First-principles data

Q: What does r2SCAN+rVV10 shifted to the HSE06 gap give for triclinic Ta10Sr17S42 (space group P1, #1)?
A: The theoretical offset of the absorption onset above the band gap is 0.06 eV, the threshold energy for direct absorption of 10 per micrometer is 3.05 eV, the 589 nm absorption coefficient due to k-conserving transitions is 0.00 per μm and the ideal solar cell efficiency η (thickness L = 0.5 μm, direct absorption) is 7.5 %.

Q: What does r2SCAN+rVV10 shifted to the HSE06 gap give for monoclinic Sn2SBrCl (space group P2/c, #13)?
A: The theoretical offset of the absorption onset above the band gap is 0.43 eV, the threshold energy for direct absorption of 10 per micrometer is 2.76 eV, the 589 nm absorption coefficient due to k-conserving transitions is 1.9 per μm and the ideal solar cell efficiency η (thickness L = 0.5 μm, direct absorption) is 17.8 %.

Task: estimate the r2SCAN shifted to the HSE06 gap result for ZnWN2 (space group P63/mmc).
Answer: theoretical offset of the absorption onset above the band gap 1.43 eV, threshold energy for direct absorption of 10 per micrometer 2.79 eV, 589 nm absorption coefficient due to k-conserving transitions 0.00 per μm and ideal solar cell efficiency η (thickness L = 0.5 μm, direct absorption) 4.3 %

Task: estimate the r2SCAN+rVV10 shifted to the HSE06 gap result for RbCaBi (space group P4/nmm).
Answer: theoretical offset of the absorption onset above the band gap 0.18 eV, threshold energy for direct absorption of 10 per micrometer 2.31 eV, 589 nm absorption coefficient due to k-conserving transitions 4.8 per μm and ideal solar cell efficiency η (thickness L = 0.5 μm, direct absorption) 25.0 %

Task: estimate the r2SCAN shifted to the HSE06 gap result for tetragonal Cu2EuBaS2F2 (space group P4mm, #99).
Answer: theoretical offset of the absorption onset above the band gap 0.16 eV, threshold energy for direct absorption of 10 per micrometer 3.20 eV, 589 nm absorption coefficient due to k-conserving transitions 0.00 per μm and ideal solar cell efficiency η (thickness L = 0.5 μm, direct absorption) 12.2 %

Q: What does r2SCAN+rVV10 shifted to the HSE06 gap give for monoclinic Sc2CeK2S6 (space group C2/m, #12)?
A: The theoretical offset of the absorption onset above the band gap is 0.38 eV, the threshold energy for direct absorption of 10 per micrometer is 3.04 eV, the 589 nm absorption coefficient due to k-conserving transitions is 0.00 per μm and the ideal solar cell efficiency η (thickness L = 0.5 μm, direct absorption) is 6.6 %.

Q: What does r2SCAN shifted to the HSE06 gap give for tetragonal Mg4Sb2O (space group I4/mmm, #139)?
A: The theoretical offset of the absorption onset above the band gap is 1.34 eV, the threshold energy for direct absorption of 10 per micrometer is 2.49 eV, the 589 nm absorption coefficient due to k-conserving transitions is 2.6 per μm and the ideal solar cell efficiency η (thickness L = 0.5 μm, direct absorption) is 5.5 %.

Q: What does r2SCAN shifted to the HSE06 gap give for tetragonal Th2N2Te (space group I4/mmm, #139)?
A: The theoretical offset of the absorption onset above the band gap is 0.10 eV, the threshold energy for direct absorption of 10 per micrometer is 2.96 eV, the 589 nm absorption coefficient due to k-conserving transitions is 0.00 per μm and the ideal solar cell efficiency η (thickness L = 0.5 μm, direct absorption) is 12.8 %.

Task: estimate the r2SCAN shifted to the HSE06 gap result for rhombohedral RuIn3Na4O8 (space group R-3m, #166).
Answer: theoretical offset of the absorption onset above the band gap 0.37 eV, threshold energy for direct absorption of 10 per micrometer 4.65 eV, 589 nm absorption coefficient due to k-conserving transitions 0.28 per μm and ideal solar cell efficiency η (thickness L = 0.5 μm, direct absorption) 8.7 %

Task: estimate the r2SCAN shifted to the HSE06 gap + spin-orbit coupling result for orthorhombic BiBr2F (space group Immm, #71).
Answer: theoretical offset of the absorption onset above the band gap 0.09 eV, threshold energy for direct absorption of 10 per micrometer 2.91 eV, 589 nm absorption coefficient due to k-conserving transitions 0.00 per μm and ideal solar cell efficiency η (thickness L = 0.5 μm, direct absorption) 8.3 %

Q: What does r2SCAN+rVV10 shifted to the HSE06 gap give for Na5NpTe4 (space group Immm)?
A: The theoretical offset of the absorption onset above the band gap is 0.09 eV, the threshold energy for direct absorption of 10 per micrometer is 2.89 eV, the 589 nm absorption coefficient due to k-conserving transitions is 0.00 per μm and the ideal solar cell efficiency η (thickness L = 0.5 μm, direct absorption) is 10.5 %.

Q: What does r2SCAN shifted to the HSE06 gap give for rhombohedral SnTl3K3O8 (space group R-3m, #166)?
A: The theoretical offset of the absorption onset above the band gap is 0.75 eV, the threshold energy for direct absorption of 10 per micrometer is 3.61 eV, the 589 nm absorption coefficient due to k-conserving transitions is 0.00 per μm and the ideal solar cell efficiency η (thickness L = 0.5 μm, direct absorption) is 4.9 %.

Task: estimate the r2SCAN+rVV10 shifted to the HSE06 gap result for monoclinic TiMnS4 (space group P2/m, #10).
Answer: theoretical offset of the absorption onset above the band gap 0.52 eV, threshold energy for direct absorption of 10 per micrometer 1.18 eV, 589 nm absorption coefficient due to k-conserving transitions 30 per μm and ideal solar cell efficiency η (thickness L = 0.5 μm, direct absorption) 10.2 %

Task: estimate the r2SCAN shifted to the HSE06 gap result for tetragonal AgLi2SbS4 (space group I-4, #82).
Answer: theoretical offset of the absorption onset above the band gap 0.03 eV, threshold energy for direct absorption of 10 per micrometer 2.84 eV, 589 nm absorption coefficient due to k-conserving transitions 0.00 per μm and ideal solar cell efficiency η (thickness L = 0.5 μm, direct absorption) 12.0 %

Q: What does r2SCAN shifted to the HSE06 gap give for orthorhombic Pu2CdCuO8 (space group Cmmm, #65)?
A: The theoretical offset of the absorption onset above the band gap is 0.08 eV, the threshold energy for direct absorption of 10 per micrometer is 2.58 eV, the 589 nm absorption coefficient due to k-conserving transitions is 0.00 per μm and the ideal solar cell efficiency η (thickness L = 0.5 μm, direct absorption) is 15.9 %.

Q: What does r2SCAN+rVV10 shifted to the HSE06 gap give for orthorhombic ordered Hg0.25Zn0.75Se (space group Pmn2_1, #31)?
A: The theoretical offset of the absorption onset above the band gap is 0.07 eV, the threshold energy for direct absorption of 10 per micrometer is 3.12 eV, the 589 nm absorption coefficient due to k-conserving transitions is 4.3 per μm and the ideal solar cell efficiency η (thickness L = 0.5 μm, direct absorption) is 26.5 %.